Simulation summary

We ran harmonic free energies on r2SCAN+rVV10//rev-vdW-DF2 on layer of N adatoms on the Si-terminated (110) surface of Mo5Si3 (cell cross-section 1.01 nm^2) (remark: not checked against measurements; rough, and ignores reactions) and found that its equilibrium adsorbate coverage at 400 °C, p(N2) = 10 Pa is 1.0 per nm². When gaseous CrBr (name: chromium monobromide) is calculated with ωB97M-V without VV10//ωB97X-D3(BJ), the electric dipole moment is 5.84 D. When the band of the Si-O stretch of OH bonded to Si (mixed with the motion of the slab's own bonds; the higher in wavenumber of 2 such; one mode per cell) at the reacting site after the step O-SiH3* + H2O → O-SiH2(OH)* + H2 (earlier: SiH3(NiPr2) binds at O-H and loses NiPr2 as HNiPr2) on low-cristobalite SiO2(101) (single-silanol coverage: 4.9 nm⁻²) (supercell cross-section 1.6 nm²) is calculated with r2SCAN+rVV10 (remark: not checked against measurements; the product may have lower forms), the absolute IR intensity A per cell (E-field perpendicular to the surface) is 130 km/mol. We ran r²SCAN on an O atom (bonded to 1 In and 2 Zn; 3.26 Å from the defect) at an O vacancy holding one H (charge +1; as H on metal; the missing O was bonded to 1 In, 1 Ga and 1 Zn; nearest metals Zn at 1.8 Å, Ga at 2.2 Å, In at 2.2 Å, Ga at 3.2 Å and Zn at 3.7 Å) in amorphous InGaZnO4 with a low mass density of 4.75 g cm⁻³ (remark: not checked against measurements; a learned potential made the glass; without the cell's charged background, about 0.2 eV higher per unit of positive charge; with the core hole its sign may differ) and found that its O 1s BE shift (initial state only) vs. mean O BE of the defect-free film is -0.36 eV and its initial-state O 1s core-level binding energy shift relative to the same atom in the defect-free structure is 0.27 eV. When the reaction SiMe3(NMe2) → SiMe3* + NMe2* (dissociative adsorption) on bare TiO2(101) (anatase) (periodic surface cell, 1.16 nm²) is calculated with r2SCAN+rVV10, the length of the newly formed Si-O bond in the product is 1.68 Å and the length of the newly formed N-Ti bond in the product is 1.90 Å. When mercury at the gallium position (Hg_Ga) in beta-Ga2O3 (C2/m) (6-fold O-coordinated Ga site, mean distance 2.00 Å, total magnetic moment 1 μB for q = 0 and 0 μB for q = -1) is calculated with r²SCAN (remark: the host also self-traps holes; such energies were too low in their lab check), the Eem for hole capture at q = -1 (vertical, if radiative) is 0.27 eV and the vertical optical ionization energy, hole to the valence band, initial charge state 0 is 1.91 eV. When a Hf atom (bonded to 4 Cl, and to 2 O of the surface) of intact adsorbed HfCl4 on a-HfO2 with OH coverage of 6.7 nm⁻² (adsorbate coverage of 0.84 per nm²) is calculated with PBEsol ΔSCF on r2SCAN+rVV10 geometries (remark: its lab check passed, but had no case like this; one small patch, and a learned potential made the glass; its calibration, in a metal, may not carry over; less sure for a transition metal in a compound), the Hf 4f7/2 binding energy (referenced to the vacuum level of the adsorbate-free surface, calibrated to one measured line) is 21.31 eV. We ran HSE06-D3(BJ)//r2SCAN+rVV10 on the reaction H* + H* → H2(g) (recombinative desorption) at two neighbouring top atoms (C-H and C-H) on H-covered diamond(111) (slab area 0.88 nm² per cell) (remark: not checked against measurements) and found that its reaction energy ΔE with the products at infinite separation is 4.38 eV. We ran LAK on r2SCAN geometries on an O atom (bonded to 2 In, 1 Ga and 1 Zn; 2.69 Å from the defect) at interstitial H (charge -1; as a hydroxyl; nearest metals Zn at 2.4 Å, In at 2.7 Å, Ga at 2.7 Å, Zn at 2.7 Å and In at 2.8 Å) in amorphous In-Ga-Zn-O (In:Ga:Zn = 1:3:2) (remark: such values missed their lab check; a learned potential made the glass; metals trap two of the electrons, and in HSE06 such forms are almost never as stable as charge +1; includes a lasting rearrangement of the glass; the sign means little, as η is near 1) and found that its ¹⁷O quadrupolar coupling constant C_Q is 2.90 MHz. We ran transition-state theory on RPBE//r2SCAN+rVV10 on the reaction O-H* + InMe3 → O-InMe2* + CH4 (first ligand exchange) on OH-functionalized Si(100)-(2×1) with one OH/H pair on each dimer, identically oriented throughout the row (slab area 1.18 nm² per cell) (remark: r2SCAN+rVV10 missed its lab check on barriers) and found that its log10 reaction rate (s⁻¹ per free site, from the gas, 1 Torr, 100 °C) is -6.8, its log10 reaction rate (s⁻¹ per free site, from the gas, 1 Torr, 200 °C) is -5.2, its log10 reaction rate (s⁻¹ per free site, from the gas, 1 Torr, 300 °C) is -4.2 and its log10 reaction rate (s⁻¹ per free site, from the gas, 1 Torr, 400 °C) is -3.4. We ran r²SCAN on an O atom (neighbours Ga at 1.85 Å (which has 4 O), Ga at 1.87 Å (4 O), Zn at 2.09 Å (3 O); 3.16 Å from the defect) at an O vacancy (charge 0; the missing O was bonded to 1 In, 1 Ga and 2 Zn; nearest metals Zn at 1.6 Å, Ga at 1.8 Å, Zn at 1.8 Å, In at 2.9 Å and Zn at 3.4 Å) in amorphous In-Ga-Zn-O (In:Ga:Zn = 2:1:2) (remark: such values missed their lab check; a learned potential made the glass) and found that its ¹⁷O quadrupolar coupling constant C_Q is 5.24 MHz and its quadrupole asymmetry parameter η is 0.17. When SiGe (F-43m) with P on 3.12% of the Si sites (7.3×10²⁰ cm⁻³) (ordered alloy, periodic array of neutral dopants, at the undoped r2SCAN lattice, no spin-orbit coupling) is calculated with r²SCAN (remark: the same calculation in HSE06 missed its lab check), the calculated doping-induced band gap change between the host-like band edges is -0.007 eV. We ran r2SCAN+rVV10 on polar orthorhombic (Pca21) ZrO2 with Y on 6.25% of the cation sites and Nb on 6.25% of the cation sites ((001) film at 0% biaxial strain, one quasi-random Zr28Y2Nb2O64 cell, uniform polarization reversal with oxygen crossing the cation planes, through Pbcm) and found that its mean displacement of the anion sublattice relative to the cation sublattice is 0.704 Å and its anion effective charge Z_eff averaged over its displacement is -2.02 e. We ran rev-vdW-DF2 on AlMe2Cl on clean TiN(100) (adsorbed as the whole molecule, 0.86 per square nanometre) and found that its shortest bond from adsorbate Cl to surface Ti is 2.62 Å. When the oxidation reaction between H2O2(aq) and the silicon-carbon bond of Si(OH)3-CH3 (cluster representation of a low-permittivity organosilicate) (microsolvated by 3 additional H2O, c(etchant) = 1 mol/L, oxidation in multiple steps) is calculated with ωB97M-V/C-PCM//B3LYP-D4 (remark: this method missed its lab check; probably too high, as this functional overestimates saddles with a long O-O bond), the Gibbs energy of the second transition state relative to the separated reactants (C-O forms, Si-C breaks and O-O breaks, 25 °C) is 175.6 kJ/mol. When dissociation of adsorbed CH3C(CH2)C(CH2)CH2 into CH3C(CH)C(CH2)CH2* and H* on Al-terminated RuAl(100) is calculated with rev-vdW-DF2 (remark: not checked against measurements), the energy of reaction with all species adsorbed separately is 0.57 eV. We ran HSE06 (relaxed in HSE06) on interstitial O2 in a-InGaZnO with In:Ga:Zn = 2:3:1 (sites beside voids, averaged) (remark: a learned potential made the glass; not checked against measurements, and a related check on crystals missed) and found that its transition level (0/2−) below Ec is 0.71 eV, its acceptor level (0/−) below Ec is 0.65 eV and its double acceptor level (−/2−) below Ec is 0.75 eV. When Zn on Sn's site in free-standing monolayer SnO is calculated with r2SCAN+rVV10 (remark: not checked against measurements), the formation energy when neutral (from hcp Zn and α-Sn) is 0.33 eV. We ran rev-vdW-DF2//r2SCAN+rVV10 on the reaction Ta(NMe2)5 → C10H29N5Ta* + H* (by C-H scission; Ta(NMe2)5 = pentakis(dimethylamido)tantalum) at a full inhibitor layer of acetylacetone (enol) (bound by Hacac → C5H7O2* + ½ H2; 2.5 per nm²) on clean Ru(0001) (simulation cell cross-section 1.57 nm²) (remark: not checked against measurements) and found that its ETS relative to the separated reactants is 0.40 eV, its surface reaction barrier starting from the adsorbed state is 1.31 eV and its inhibitor-induced shift in transition-state energy (inhibited minus uninhibited surface, each at its best site) is 1.86 eV. When Br/C49-TiSi2(021) (atomic adlayer, Si-terminated substrate, a < c < b) (cell cross-section 1.36 nm^2) is calculated with optB88-vdW//rev-vdW-DF2 (remark: not checked against measurements; the surface itself rearranges; may be far too high, as forms that rebuild the surface were set aside), the E_f per adsorbate at 10.3 nm⁻² (average, referenced to Br2(g)) is -1.50 eV. We ran B2GP-PLYP-D3(BJ)//ωB97X-D3(BJ) on the gas-phase dissociative ionization e⁻ + InCl2(Me-amd) → InCl(Me-amd)⁺ + Cl + 2 e⁻ (Me-amd: N,N'-dimethylacetamidinato) (remark: not checked against measurements) and found that its thermodynamic threshold (T = 0 K) is 10.37 eV. We ran CCSD(T)//PBE0-D3(BJ) on the gas-phase reaction Ir(iPr-amd)(CO)2 → Ir(iPr-amd)(CO) + CO (iPr-amd: N,N'-diisopropylacetamidinato) (remark: not checked against measurements) and found that its BDE at 298 K is 273.0 kJ/mol. We ran LDA on r2SCAN+rVV10 geometries on a freestanding ZrO2 membrane with (011) faces and 8 cation layers, derived from the antipolar orthorhombic Pbca polymorph (Miller indices referred to a 10.1 × 5.3 × 5.1 Å cell, 6 H2O adsorbed per 74 Å² surface cell on each side) (remark: not checked against measurements) and found that its total energy referenced to the bulk monoclinic (P21/c) crystal and isolated H2O molecules at T = 0 K is -114.2 meV per cation and its E(parent bulk) − E(monoclinic P21/c bulk) is 26.4 meV per cation. When gaseous HfH2F (name: fluorodihydridohafnium) is calculated with ωB97X-D3(BJ) (remark: a structure keeps a stray imaginary mode), the ω_harm (mode 2 of 6, numbered by increasing wavenumber) is 385 cm⁻¹, the ω_harm (mode 3 of 6, numbered by increasing wavenumber) is 580 cm⁻¹, the ω_harm (mode 4 of 6, numbered by increasing wavenumber) is 694 cm⁻¹, the ω_harm (mode 5 of 6, numbered by increasing wavenumber) is 1612 cm⁻¹ and the ω_harm (mode 6 of 6, numbered by increasing wavenumber) is 1645 cm⁻¹. We ran r2SCAN-D4//ωB97X-D3(BJ) on dissociative electron capture by gaseous TiCl2(OH) to give TiCl(OH)⁻ and atomic chlorine (remark: not checked against measurements) and found that its thermodynamic threshold (T = 0 K) is 4.16 eV. We ran r²SCAN on crystalline Si3Ge (P-4m2) with 2.5×10²⁰ cm⁻³ of In impurities at 2.08% Ge-site occupancy (chemically ordered alloy, periodic neutral impurities, r2SCAN lattice of the undoped host, spin-orbit coupling neglected) (remark: not checked against measurements) and found that its doping-induced valence band edge shift (aligned at the host cores) is 0.098 eV, its Bloch character retained by the valence band edge is 80 %, its In contribution to the valence band maximum is 5.3 %, its CBM shift upon doping, with host-core alignment is 0.022 eV, its conduction-band-edge spectral weight after doping is 99 % and its percentage contribution of indium to the conduction band minimum (CBM) is 1.0 %. We ran LAK on r2SCAN geometries on an H atom (of a hydroxyl; nearest O at 0.991 and 1.68 Å; its O has In at 2.13 Å (which has 6 O), In at 2.35 Å (6 O), In at 2.63 Å (6 O)) at an O vacancy holding two H (charge +2; as one H on metal and a hydroxyl; the missing O was bonded to 3 In; nearest metals In at 1.8 Å, In at 2.5 Å, In at 2.7 Å, Zn at 3.3 Å and In at 3.5 Å) in amorphous In-Ga-Zn-O (In:Ga:Zn = 3:1:1) (remark: such values missed their lab check, which had only other elements; a learned potential made the glass) and found that its ²H quadrupole coupling C_Q (eQV_zz/h) is 0.209 MHz and its quadrupole asymmetry parameter η is 0.07. When AlHCl2(ads) → AlCl2(ads) + H(ads) on CoAl(110) with mixed Al/Co termination is calculated with r2SCAN+rVV10//rev-vdW-DF2 (remark: this method puts whole depositions too far uphill; the slab's lower magnetic state isn't used), the energy of reaction with all species adsorbed separately is -0.23 eV. We ran r2SCAN+rVV10 with spin–orbit coupling on substitutional Zr at the Cl site in a freestanding β-ZrNCl monolayer (remark: depends on the cell's size; a carrier spreads over the cell; such values missed their lab check) and found that its double donor level (2+/+) above Ev is 1.24 eV, its double donor level (2+/+) below Ec is 0.95 eV and its vacuum-referenced (+2/+1) charge transition level is -5.70 eV. When an O atom (bonded to 3 In; 2.94 Å from the defect) at an O vacancy (charge 0; the missing O was bonded to 4 In; nearest metals In at 1.6 Å, In at 2.0 Å, In at 2.2 Å, In at 2.6 Å and Ga at 3.7 Å) in amorphous In-Ga-Zn-O (In:Ga:Zn = 4:1:1) is calculated with LAK on r2SCAN geometries (remark: such values missed their lab check; a learned potential made the glass; it may ionize in a larger cell), the ¹⁷O quadrupolar coupling constant C_Q is 4.40 MHz. When gas-phase abstraction from IrCl3 by SiH3 to form IrCl2 and SiH3Cl is calculated with r2SCAN-D4//ωB97X-D3(BJ) (remark: the same calculation in ωB97M-V missed its lab check on activation energies; strong spin-orbit coupling is left out), the activation enthalpy ΔH‡ at 298 K (quartet pathway, relative to isolated reactants) is -183.4 kJ/mol. We ran B2GP-PLYP-D3(BJ)//ωB97X-D3(BJ) on the gas-phase dissociative ionization e⁻ + LaCl3(SMe2) → LaCl2(SMe2) + Cl⁺ + 2 e⁻ (remark: not checked against measurements) and found that its thermodynamic threshold (T = 0 K) is 18.51 eV.